Simulation summary

| Compound | Space group | System | Theory | Remark | Direct non-radiative multiphonon capture cross-section for holes at room temperature, defect initially in charge state -1 [cm²] |
|---|---|---|---|---|---|
| monoclinic HfO2 | P21/c | Rh on Hf's site, net spin 1 μB at charge 0 and 0 μB at charge -1 | r2SCAN + one-dimensional multiphonon theory with HSE06 coupling | the host also self-traps holes; from an extrapolated curve; other routes probably dominate; such values missed their lab check badly, and real capture can be far faster | 6.3e-16 |